DFT-LDA predicts that KSr2SbO (P4/mmm) has a m_e* of 0.13 mₑ.
DFT (PBEsol) gives ordered Mo0.25W0.75N2 (P-6m2) a m_e* of 0.71 mₑ.
r2SCAN meta-GGA gives Cd6S2Te3Se (P1) a m_e* of 0.10 mₑ.
r2SCAN meta-GGA gives ordered In0.2Al0.8P0.8Sb0.2 (R3m) a m_e* of 0.35 mₑ.
DFT-LDA predicts that Ba2Hf3S8 (C2/m) (remark: doubtful) has a m_e* of 0.64 mₑ.
r2SCAN meta-GGA gives Ag2HgSiS3Te (Cm) a m_e* of 0.17 mₑ.
r2SCAN meta-GGA predicts that Cs2MgSnCl6 (Fm-3m) has a m_e* of 0.47 mₑ.
DFT (PBEsol) predicts that KNa2TlBrCl3 (Pm) (remark: doubtful) has a m_e* of 0.72 mₑ.
r²SCAN+D3(BJ)-ATM gives Y2SiGeO7 (P21/m) a m_e* of 0.53 mₑ.
mBJ predicts that Al2BP2As (P3m1) (remark: doubtful) has a m_e* of 0.40 mₑ.
HSE06+D3(BJ) predicts that P2Te3 (C2/m) (remark: doubtful: the gap is so narrow that the bands may be inverted) has a m_e* of 0.17 mₑ.
DFT (PBEsol) gives B7NP6 (I-4m2) a m_e* of 0.32 mₑ.
r2SCAN meta-GGA predicts that KAlF2Cl2 (P4/mmm) has a m_e* of 0.43 mₑ.
r²SCAN+rVV10 gives MgSi2O5 (Cmcm) a m_e* of 0.44 mₑ.
HSE06 hybrid DFT predicts that NaCaLaBr6 (P3) has a m_e* of 1.30 mₑ.
HSE06 hybrid DFT gives ZnSiO3 (Amm2) a m_e* of 0.43 mₑ.